Computed values

Formula, Case, Theory, Remark, Result
reaction 2 Ni(iPr-dad)2(g) + 3/2 [Al(N(CH3)2)3]2(g) → Ni2Al3(s) + 9 CH3NCH2(g) + 8 CH3CCH(g) + 8 HCN(g) + 33/2 H2(g), "iPr-dad: 1,4-diisopropyl-1,4-diazabutadiene", r²SCAN+rVV10//rev-vdW-DF2, "this method missed its lab check, putting depositions too far uphill", ΔEel for the reaction 49.66 eV; reaction Gibbs energy at 200 °C with all gaseous species at partial pressures of 1 bar 15.73 eV; reaction Gibbs energy at 300 °C with all gaseous species at partial pressures of 1 bar 9.85 eV; reaction Gibbs energy at 400 °C with all gaseous species at partial pressures of 1 bar 3.94 eV
gaseous B(SiH3)Cl2, name: dichloro(silyl)borane, binary-encounter-Bethe (BEB) theory on G0W0 levels//ωB97X-D3(BJ), not checked against measurements, electron energy at the ionization cross section maximum 66 eV